First-principles data

At the r2SCAN, from the elastic constants level, α-ZnP2O6 (space group C2/c) shows a polycrystalline longitudinal sound velocity of 6.37 km s⁻¹, a S-wave velocity V_S of the polycrystalline aggregate of 3.54 km s⁻¹ and an elastic Debye temperature of 512 K.